Calculated properties

DFT-PBEsol predicts that Au1 O2 Rh1 (space group P6<sub>3</sub>/mmc) (remark: doubtful) has an ε<sub>s</sub> of 17.0. DFT-r2SCAN gives Ga2 Mg1 O4 (space group Cmcm) an ε<sub>s</sub> of 28.8. Measurements on Ga2 Mg1 O4 (spinel, Fd-3m) find a static permittivity of 11.7.